## L12 TiAl3 (No. 221)
PBEsol, at 300 K with vibrations results
atomic volume at 300 K with phonon contributions (PBEsol): 15.60 Å3/atom